1. fluorinated (001) surface of monoclinic HfO2 with a bridging F coverage of 7.6 nm⁻², surface Hf atom (bonded to 4 O and 2 F, and to F of the adsorbate; 1.1 Å below the adsorbate-free surface's top heavy atom; one of 2 alike) beside reacted SiF4 (split into F3Si (on Hf and O) and F (on Hf)), adsorption density 0.95 nm⁻²: HSE06 ΔSCF on r2SCAN+rVV10 geometries (remark: its lab check passed, but had no case like this; one of several forms of this termination; the surface is metastable, as it has a lower form; its calibration, in a metal, may not carry over; other products may be lower; less sure for a transition metal in a compound) Hf 4f7/2 binding energy (referenced to the vacuum level of the adsorbate-free surface, calibrated to one measured line) 22.86 eV